Task: estimate the TASK on r2SCAN geometries result for ZnTe (F-43m) with P on 3.12% of the Te sites (5.6×10²⁰ cm⁻³) (periodic array of neutral dopants, at the undoped r2SCAN+rVV10 lattice, no spin-orbit coupling) (remark: not checked against measurements).
Answer: Fermi level position below the VBM in a rigid-band model of the undoped host with the same number of holes 0.164 eV and density of states at E_F with the host bands unperturbed and E_F shifted to give the same hole concentration 5.1e+21 per eV per cm³

Q: What does LAK on r2SCAN geometries give for heavily zinc-doped InAlP2 (P-4m2) with 12.5% aluminum-site substitution (1.4×10²¹ cm⁻³) (ordered alloy, periodic array of neutral dopants, at the undoped r2SCAN lattice, no spin-orbit coupling) (remark: not checked against measurements)?
A: The hole Fermi energy measured down from the top of the valence band is 0.238 eV and the distance of the Fermi level below the bottom of the conduction band is 2.548 eV.

Q: What does TASK on r2SCAN geometries give for heavily beryllium-doped GaAlAs2 (P-4m2) with 12.5% gallium-site substitution (1.4×10²¹ cm⁻³) (ordered alloy, periodic array of neutral dopants, at the undoped r2SCAN lattice, no spin-orbit coupling) (remark: not checked against measurements)?
A: The Fermi level position below the VBM in a rigid-band model of the undoped host with the same number of holes is 0.296 eV and the density of states at E_F with the host bands unperturbed and E_F shifted to give the same hole concentration is 7.4e+21 per eV per cm³.

Q: What does LAK on r2SCAN geometries give for heavily carbon-doped BAs (F-43m, 2.3×10²¹ dopant atoms/cm³ on 6.25% of the arsenic sites) (periodic array of neutral dopants, at the undoped r2SCAN lattice, no spin-orbit coupling) (remark: not checked against measurements)?
A: The Fermi level position below the VBM in a rigid-band model of the undoped host with the same number of holes is 0.590 eV and the density of states at E_F with the host bands unperturbed and E_F shifted to give the same hole concentration is 6.5e+21 per eV per cm³.